First-principles data

PBEsol predicts that a free-standing 2D crystal of nickel iodide (NiI2) (remark: not the ground state) has a frequency of the lowest Γ-point optical mode (negative values denote imaginary frequencies) of 79.42 1/cm.
PET-OMAD-S (machine-learned potential) predicts that NbZrSiGe [Pmm2] has a frequency of the lowest Γ-point optical mode (negative values denote imaginary frequencies) of 55.66 1/cm.
SevenNet-l3i5 (machine-learned potential) gives TiPbO2Te [Pmm2] a frequency of the lowest Γ-point optical mode (negative values denote imaginary frequencies) of -141.6 1/cm.
PET-MAD-S 1.6 (machine-learned potential) predicts that InAgB4C4 [P2/m] has a frequency of the lowest Γ-point optical mode (negative values denote imaginary frequencies) of 20.96 1/cm.
CHGNet 0.3.0 (machine-learned potential) gives Co3CdO4 [Pm] (remark: not the ground state) a frequency of the lowest Γ-point optical mode (negative values denote imaginary frequencies) of 53.74 1/cm.
PBE predicts that ordered Mg0.5Hg0.5Se [R3m] (biaxially strained by +0.8% in the (0001) plane) has a frequency of the lowest Γ-point optical mode (negative values denote imaginary frequencies) of 33.52 1/cm.
GFN1-xTB (tight binding) predicts that Ti [P6/mmm] (+1% biaxial strain in the (10-10) plane) has a frequency of the lowest Γ-point optical mode (negative values denote imaginary frequencies) of -26.70 1/cm.
PET-OMat-S (machine-learned potential) gives Ca3AsSb [Pm-3m] (-2.4% [110] uniaxial strain) a frequency of the lowest Γ-point optical mode (negative values denote imaginary frequencies) of -61.12 1/cm.